Calculated properties

Within PBEsol, Rb2AgNbO4 in I-42m is found to have a volume per atom of 20 Å3/atom.
Within r²SCAN, HgMg3STe3 in Amm2 is found to have a volume per atom of 31 Å3/atom.
InAlSb2 in P-4m2 was studied in PBEsol+SOC, where its volume per atom equals 32 Å3/atom.
Within r²SCAN, V5Mo2 in I4/mmm is found to have a volume per atom of 14 Å3/atom.